Simulation summary

[PBEsol] S3 Se3 Sn2 Ti1, 2D form, +1% uniaxial strain along the shortest lattice vector (remark: doubtful): workfunction = 5.94 eV
[PBE] Mo1 S4 Zr1, 2D form: workfunction = 5.62 eV
[PBEsol+SOC] Re1 Se4 Zr1, 2D form: workfunction = 5.38 eV
[PBE] Re1 S3 Se1 W1, 2D form, +1.5% in-plane uniaxial strain perpendicular to the shortest lattice vector (remark: doubtful): workfunction = 4.49 eV
[HSEsol] Pt3Ge5S3Se5, sheet (remark: doubtful: this k-mesh is coarse for a metal): workfunction = 4.37 eV
[PBE] Ga1 Sb3 Te6, 2D form (remark: doubtful): workfunction = 4.91 eV
[PBEsol] ordered W0.5Mo0.5Te2, 2D form, uniaxial Δa/a0 = +2% at fixed transverse dimensions, with a the shortest lattice vector: workfunction = 4.60 eV
[PBE] S2 Se2 Sn1 Ti1, 2D form: workfunction = 5.90 eV